Simulation summary

monoclinic V2AgGa [No. 11] / vdW-DF2 / average DOS within approximately ±0.4 eV of the Fermi level 0.916 states/eV per atom
tetragonal Zr2Si (dizirconium silicide) [No. 140], Mo-on-Si substitution, 1 in 8 / HSE06 hybrid DFT / average DOS within approximately ±0.4 eV of the Fermi level 0.553 states/eV per atom